Q: What does r²SCAN give for the Σ19 (331)[1-10] symmetric tilt grain boundary in fluorite NiSi2?
A: The minimum Ni-Ni distance is 2.89 angstrom, the shortest Ni-Si contact is 2.27 angstrom and the minimum Si-Si distance is 2.31 angstrom.

Task: estimate the r²SCAN result for NiSi (Pnma) (MnP-type structure, axes b < a < c, in tension along [011], other stresses relaxed) (remark: the structure may change to another form before the highest stress).
Answer: shortest Ni–Ni bond length at peak stress among bonds present in the unstrained crystal 2.41 angstrom, longest Ni–Ni bond length at peak stress (bonds as defined in the unstrained crystal) 3.68 angstrom, shortest Si–Si bond length at peak stress among bonds present in the unstrained crystal 2.56 angstrom, longest Si–Si bond length at peak stress (bonds as defined in the unstrained crystal) 3.23 angstrom, minimum Ni–Si distance at maximum stress among atoms that are neighbors in the unstrained crystal 2.3 angstrom and d_max(Ni–Si) at peak stress over pairs that are neighbors at zero strain 2.45 angstrom

Q: What does r²SCAN give for NiAl (nickel monoaluminide) (Pm-3m, no. 221) (under (123)[-1-11] shear, all other stress components relaxed)?
A: The shortest Ni–Ni bond length at peak stress among bonds present in the unstrained crystal is 2.59 angstrom, the longest Ni–Ni bond length at peak stress (bonds as defined in the unstrained crystal) is 3.54 angstrom, the shortest Al–Al bond length at peak stress among bonds present in the unstrained crystal is 2.59 angstrom, the longest Al–Al bond length at peak stress (bonds as defined in the unstrained crystal) is 3.54 angstrom, the minimum Ni–Al distance at maximum stress among atoms that are neighbors in the unstrained crystal is 2.48 angstrom and the d_max(Ni–Al) at peak stress over pairs that are neighbors at zero strain is 2.64 angstrom.

Task: estimate the PBEsol result for Ni (Fm-3m) (in shear on (001) along [100], other stresses relaxed).
Answer: shortest Ni–Ni bond length at peak stress among bonds present in the unstrained crystal 2.37 angstrom and longest Ni–Ni bond length at peak stress (bonds as defined in the unstrained crystal) 2.67 angstrom